BEEF-vdW run on FeCoPt2 (100) surface (I4/mmm, No. 139), film thickness 9.4 Å finished: magnetic moment = 1.43 μB/atom
PBEsol+SOC run on MnFeAl (P4/nmm) finished: magnetic moment = 0.62 μB/atom